Crystal & Space group & Case & Functional & Remark & Result \\
\hline
dimerized Si(100) (2×1) with a single H chemisorbed on every dimer atom & - & one impact of a neutral 50 eV Ar atom, incident at 55° from the normal, on a line that passes 1.07 Å from H 1.4 Å above the top and 1.85 Å from Si at the top, slab at 0 K, at the moment of the greatest force on the projectile & RPBE on r2SCAN geometries & not checked against measurements; one trajectory, not a mean & potential energy (relative to the slab at rest and the projectile far away) 20.94 eV \\
near-interfacial V_O in an amorphous Hf0.5Zr0.5O2/SiO2 bilayer, both layers amorphous & - & 5.4 Å into the amorphous SiO2 from interface 1, total charge 0, reaction: Si-Si + H2 → Si-H + H-Si & DFT-r2SCAN & one path at one site in one model; the products have a lower arrangement; only H's modes are counted; not checked against measurements & zero-point correction to the forward barrier (with hydrogen) 0.093 eV; zero-point correction to the forward barrier (with deuterium) 0.066 eV; zero-point correction to the reverse barrier (with hydrogen) -0.111 eV; zero-point correction to the reverse barrier (with deuterium) -0.078 eV; zero-point correction to the reaction energy (with hydrogen) 0.204 eV; zero-point correction to the reaction energy (with deuterium) 0.144 eV \\
monoclinic ordered Sc0.125Al0.875N & Cm, #8 & Li replacing Sc, alloy with ordered site occupancies & DD-RSH-CAM & - & transition level above valence band (0/-1) 1.94 eV; transition level below conduction band (0/-1) 4.07 eV; transition level above valence band (-1/-2) 2.63 eV; transition level below conduction band (-1/-2) 3.37 eV \\
cubic BN(111) surface & F-43m, #216 & stepped cleavage, slab 18.8 Å thick, in-plane lattice vectors of 5.11 and 5.11 Å at 60° to each other, boron atom 1.99 Å deeper than the top atom of one face & DFT-r2SCAN & may depend on the slab's thickness; the slab has begun to turn into another phase & Bader charge 2.22 e; shortest B-N distance 1.566 Å \\